Simulation summary

| Crystal | Symmetry | System | Theory | Remark | Result |
|---|---|---|---|---|---|
| hexagonal ordered Ge0.5Si0.5C | P-6m2 | +1% uniaxial strain along [1-100] | rev-vdW-DF2 | without LO-TO splitting | highest optical phonon frequency at Γ 900 cm^-1 |
| monoclinic In4Al2AsPSb4 | C2 | at 3 GPa | r²SCAN | - | computed E_g 0.63 eV |
| cubic MgIrCuGa | F-43m | - | LDA (VWN) | - | electronic DOS in a window of about ±0.2 eV centered on the Fermi energy 0.376 states/eV per atom; mean magnitude of the group velocity on the Fermi surface 7.796 10⁵ m/s |
| rhombohedral CaB2HfO6 | R-3c | - | r²SCAN+SOC | - | average volume per atom 11.3 Å^3/atom |
| trigonal GaAl5PAs5 | P3m1 | +1.2% biaxial strain in the (0001) plane | r²SCAN | - | total energy per atom referenced to zero strain 3.580 meV atom⁻¹; ⟨σ_∥⟩ (tension positive) 2.087 GPa |
| orthorhombic TaNb5 | Cmmm | on the lattice of TaMo5 | HSE06 | - | min. optical phonon freq. at Γ (imag. as negative) 144.3 cm^-1 |
| monoclinic Ag3Cd2BiO6 | C2/m | -2% biaxial strain in the (010) plane | LDA | - | electronic DOS in a window of about ±0.4 eV centered on the Fermi energy 0.241 states/eV per atom; total energy per atom referenced to zero strain 8.266 meV atom⁻¹; ⟨σ_∥⟩ (tension positive) -4.388 GPa |
| SrZn2Y | Fm-3m | - | LDA | without LO-TO splitting | highest optical phonon frequency at Γ 152 cm^-1 |